Computed values

## orthorhombic Be3Se2S in Cmc21, (0 1 0) surface
r²SCAN+rVV10 results
E_surf: 0.7 J/m2

## trigonal zirconium silver hydride Zr2AgH3 in P-3m1, (0001) surface
r²SCAN results
E_surf: 0.8 J/m2